We ran r²SCAN on an In atom (neighbours O at 2.03, 2.10, 2.12 and 2.12 Å; nearest metal Zn at 3.00 Å; 2.5 Å from the defect) at an O vacancy with one H 4.1 Å away (charge 0; as H on metal; the missing O was bonded to 1 In, 1 Ga and 1 Zn; the metals nearest to the vacant site are In at 2.2 Å, Zn at 2.3 Å, In at 2.5 Å, Zn at 2.5 Å and Zn at 3.2 Å) in amorphous InGaZnO4 (cooled at 3 K/ps) (remark: a learned potential made the glass; the structure isn't a minimum in HSE06; it may ionize in a larger cell; this form is never the stable one in HSE06) and found that its l = 0 component of the spin population in the atom's PAW augmentation sphere is 0.022 electrons, its p-orbital spin population in the atom's PAW sphere is 0.007 electrons and its d-projected spin population within the atomic PAW sphere is 0.002 electrons.